Calculated properties

bare 4H-SiC(11-20), C atom (in C2H5Zn; bonded to 3 H and C) of reacted ZnEt2 (split into C2H5Zn (on C and Si) and C2H5 (on Si)), coverage 0.93 per nm² | r2SCAN ΔSCF on r2SCAN+rVV10 geometries (remark: its lab check passed, but had no case like this; other products may be lower) | BE(C 1s) relative to E_vac of the surface prior to adsorption (single-line experimental calibration): 290.23 eV | C 1s core-level shift with respect to the substrate line: 2.43 eV | initial-state component of the C 1s binding energy shift with respect to the substrate line: 0.81 eV | final-state component of the C 1s CLS (referenced to the substrate line): 1.62 eV
adsorbate-free W(110), surface W atom (bonded to 10 W, and to C of the adsorbate; level with the adsorbate-free surface's top heavy atom) beside intact adsorbed Ru(EtCp)2, coverage 0.88 per nm² | r2SCAN+rVV10 (remark: partly dissociated, with a bond stretched by over 18%) | minimum W–W bond length: 2.68 Å | largest bond length d(W–W): 3.17 Å | W–C bond length to the adsorbate: 2.39 Å
zinc blende BeO, stress-free | HSE06 on r2SCAN+rVV10 geometries (remark: not checked against measurements) | ΔE relative to wurtzite: 15.8 meV per formula unit
the reaction Cu(P(CH3)3)(Cp)* → Cu(Cp)* + P(CH3)3* on Al-terminated θ-CuAl2(001) precovered with 6.6 CH3 per nm², 1.83 nm² cell | rev-vdW-DF2 (remark: this method missed its lab check on clean surfaces' barriers; the surface itself rearranges; the layer rearranges into a higher form than its reference, and a lower one may exist) | activation energy from the adsorbed reactant: 0.78 eV | Ea,app (from the gas-phase reactant): 0.17 eV
Pt(111), with a quarter layer of O in fcc hollows (2×2), Cl atom (bonded to Pt of the surface) of reacted SiMe3Cl (split into C3H9Si (on O) and Cl (on Pt)), coverage 0.94 per nm² | PBEsol ΔSCF on r2SCAN+rVV10 geometries (remark: its lab check passed, but had no case like this; other products may be lower) | Cl 2p3/2 binding energy (referenced to the Fermi level, calibrated to one measured line): 196.94 eV
orthorhombic (Pca2_1) Hf0.5Zr0.5O2(001) ferroelectric capacitor with Ti-terminated TiN(111) electrodes at zero bias, 10 cation planes thick, ordered alloy, rock-salt TiN strained to fit the film, abrupt single-domain model, polarization counted from cubic fluorite | spin-polarized r2SCAN+rVV10 on geometries relaxed without spin (remark: the same calculation in HSE06 missed its lab check; the film became distorted at an interface) | n-type SBH (polarization into the interface): 0.41 eV
the first transition state in the aqueous cleavage of the Si-Ge bond of SiH2(GeH3)-GeH3 (a cluster model of SiGe) by OH⁻, 6 further explicit waters, etchant at 1 mol/L, associative path; at this point: Si-O forms | B3LYP-D4/C-PCM | d(Si–Ge) for the bond to the leaving group: 2.388 Å | magnitude of the imaginary vibrational frequency: 125 cm^-1 | incipient Si–O bond length: 2.290 Å | angle between the incoming and leaving groups at the reaction center: 82 degrees
gaseous Hf(SiH3)(NMe2)3, name: tris(dimethylamido)(silyl)hafnium | B2GP-PLYP-D3(BJ)//ωB97X-D3(BJ) (remark: not checked against measurements) | vertical ionization potential: 8.19 eV | adiabatic ionization energy (AIE): 7.40 eV
gaseous BH3(NCMe), name: (acetonitrile)trihydridoboron | G0W0@ωB97X-D3(BJ)//ωB97X-D3(BJ) (remark: not checked against measurements) | BE of occupied level 7 (levels counted from the highest, degeneracies grouped): 26.1 eV | BE of occupied level 8 (levels counted from the highest, degeneracies grouped): 30.6 eV
C vacancy near the interface of nitridated SiO2 with the polar faces of 4H-SiC, 3.2 Å into the 4H-SiC from interface 2, the C face, (000-1), of 4H-SiC against nitrided SiO2, at a site bonded to 4 Si | HISS (remark: one site in one model; includes a wider rearrangement of the stack; the carrier is trapped on other atoms nearby; involves a charge that breaks a bond of the interface's own; the same calculation in HSE06 missed its lab check) | effective U for charge state 0: 1.14 eV | effective U for charge state -1: 0.76 eV
gaseous SeCl(OtBu), name: (tert-butoxo)chloroselenium | ωB97M-V//ωB97X-D3(BJ) (remark: not checked against measurements; the ion is at best metastable) | adiabatic ionization energy (AIE): 8.38 eV
bixbyite In2O3 (Ia-3), Mg on In's site next to Ti on In's site, charge +1, spin 1/2, on the In site with 6 O at a mean 2.18 Å and the In site with 6 O at a mean 2.19 Å, about C1 symmetry, nucleus: In with 6 O at 2.12 to 2.36 Å, 2.36 Å from the atom with the most spin | HSE06 (remark: a lower, rearranged state exists; the isotropic part lacks core polarization) | ¹¹⁵In HFC tensor principal value closest to zero: -27.0 MHz | A(¹¹⁵In) principal value (second largest in magnitude): -27.8 MHz | principal ¹¹⁵In hyperfine coupling constant of largest magnitude: -31.6 MHz
amorphous 1:3:6 indium-gallium-zinc oxide, O atom (neighbours Ga at 1.77 Å (which has 4 O), Ga at 1.91 Å (4 O), Zn at 2.07 Å (4 O); 2.45 Å from the defect) at interstitial H (charge -1; as H on metal; nearest metals Zn at 1.7 Å, Ga at 1.7 Å, Zn at 2.5 Å, Zn at 2.9 Å and Zn at 3.1 Å) | r2SCAN ΔSCF (remark: not checked against measurements; a learned potential made the glass; usually not the lowest form at this charge; without the cell's charged background, about 0.2 eV higher per unit of positive charge) | O 1s XPS binding energy shift vs. the mean over O atoms in the defect-free film: -0.41 eV
polar o-ZrO2 with 6.25% of the cations replaced by Er and 1.56% of the O sites left vacant as compensation, (001) film at +2% biaxial strain, one quasi-random Zr30Er2O63 cell, uniform polarization reversal with the polar and spacer layers swapping roles | PBEsol (remark: not checked against measurements) | end-point energy difference of the switching path (final minus initial) at fixed dopant arrangement: 9.1 meV per formula unit | Psp (half the switching charge along c): 41.7 μC cm⁻²
a parallel bilayer of GaS sliding from AbbA BccB to AbbA CaaC stacking, at -4% biaxial strain, sites lettered from the bottom, anions in capitals | r2SCAN+rVV10 (remark: this method missed its lab check) | shear domain-wall width w from the Frenkel-Kontorova (FK) model: 5.21 nm
otherwise clean (11-20)-oriented GaN surface, reaction H2O(g) + C2H5* → OH* + C2H6(g) (exchange with a surface group; the molecule's H atom bonds to the surface group's C atom, and the rest of the molecule stays on the surface) at a surface Ga atom, a neighbouring N bears H, 1.14 nm² cell | r2SCAN+rVV10 | TS distance between the H and C atoms that become bonded: 1.30 Å | transition-state interatomic distance of the O–H bond broken in the reaction: 1.40 Å | transition-state interatomic distance of the Ga–C bond broken in the reaction: 2.11 Å | minimum possible magnitude of the imaginary frequency at the saddle point: 897 cm^-1
arsenic-substituted GaN in the layered hexagonal structure held planar, with 4.17% of anion sites occupied by As, stress-free, Ga48N46As2 cell | HSE06 on r2SCAN+rVV10 geometries (remark: not checked against measurements) | valence-band maximum relative to that of the wurtzite phase, aligned at the anions: 0.24 eV | shift of the conduction band minimum from its wurtzite-phase value, referenced to the anions: -0.10 eV
B on Ti's site in amorphous Ti42Si8N50, mean over sites | RPBE on r2SCAN geometries (remark: not checked against measurements; a learned potential made the glass) | site-substitution energy against elemental bulk B and Ti: 2.44 eV
AlN, boron-vacancy pair (B_{Al}–V_{N}), charge +3, Cs symmetry, local vibrational mode: the 2nd highest of 2 | r2SCAN (remark: may lie within the host's longitudinal optical band) | mode kinetic energy fraction on the defect B: 0.54 | fraction of the mode's kinetic energy on one N atom 1.54 Å from the defect B atom: 0.10 | kinetic energy distribution (KED) fraction for the more strongly contributing of 2 N atoms located 1.52 Å from the defect B: 0.09 | kinetic energy distribution (KED) fraction for the more weakly contributing of 2 N atoms located 1.52 Å from the defect B: 0.06 | tilt of the defect B atom's oscillation direction away from the c-axis: 22 degrees
N-on-O substitution near the SiO2/polar Al0.25Ga0.75N interfaces, 5.5 Å into the amorphous SiO2 from interface 2, the N face, (000-1), of Al0.25Ga0.75N against SiO2, at a site bonded to 2 Si | HSE06 (remark: one site in one model; not converged with the cell's size; this method missed its lab check) | effective U for charge state +1: 1.16 eV
α-cristobalite SiO2(101) with a single-silanol surface concentration of 4.9 × 10¹⁴ cm⁻², reaction O-As(NMe2)2* + H2O → O-As(NMe2)(OH)* + HNMe2 (co-reactant's ligand exchange; following O-H* + As(NMe2)3 → O-As(NMe2)2* + HNMe2; the grafted As is bonded to one O of the surface), 1.63 nm² cell | r2SCAN+rVV10 (remark: so low a frequency is only rough) | lower limit on νi of the TS imaginary mode: 193 cm^-1
a regular Zr-O bond near the interface of orthorhombic Hf0.5Zr0.5O2(100) on amorphous SiO2, 0.6 Å into the orthorhombic Hf0.5Zr0.5O2 from interface 1, total charge 0, reaction: Zr-O + H2 → Zr-H + H-O | HISS (remark: one path at one site in one model; not checked against measurements) | relative energy of the initial state (zero: separated neutral site and H2 gas molecule): 0.15 eV | ETS relative to neutral site + H2(g): 1.73 eV | energy of the final state with respect to the neutral site plus free H2: 0.79 eV
monoclinic (P21/c) Hf0.5Zr0.5O2 with Ho on 12.5% of the cation sites and compensating vacancies on 3.12% of the O sites, stress-free, one quasi-random Hf14Zr14Ho4O62 cell | r2SCAN | tr(ε^S)/3 (static, relative): 18.6 | minimum principal value of the static relative permittivity tensor at fixed strain: 16.0 | median principal value of the static relative permittivity tensor, constant strain: 19.0 | largest principal low-frequency dielectric constant, clamped (fixed strain): 20.7
GaN (hexagonal, P63mc) with 6.25% Ca occupancy on the Ga site (2.7×10²¹ cm⁻³), periodic array of neutral dopants, at the undoped r2SCAN lattice, no spin-orbit coupling | HSE06 on r2SCAN geometries (remark: not checked against measurements; one dopant per cell can't show mixed charge states) | ratio of free-carrier concentration in the host bands to dopant concentration: 0.00